Computed values

| Compound | Space group | Method | Theoretical band gap with SOC [eV] |
|---|---|---|---|
| rhombohedral RbCmSe2 | R-3m | r2SCAN+rVV10 | 2.10 |